Computed values

r²SCAN+rVV10 gives Fe4Co3Mn (#229) a computed energy band gap of 0.00 eV.
r2SCAN meta-GGA predicts that ordered Ga0.5Al0.5 (#12) (+3% isotropic strain within the (001) plane) has a computed energy band gap of 0.00 eV.